formula & symmetry & functional & result \\
\hline
orthorhombic Au$_2$BaO$_4$ & Cmmm, orthorhombic & HSE06 hybrid DFT & energy of formation -0.9 eV/atom \\
Mg3BeS4 & Pmn21 & r2SCAN meta-GGA & mean electron mass 0.31 m_e \\